crystal, space group, theory, mean Bader charge (Ta) [e], mean Bader charge (V) [e], mean Bader charge (Pt) [e]
TaVPt₂, Cmmm, r²SCAN, 1.23, 1.09, -1.16